DFT results

We ran DFT (PBEsol) on MnNi₃Se₆ [R-3] and found that its net moment is 0.22 μB per atom.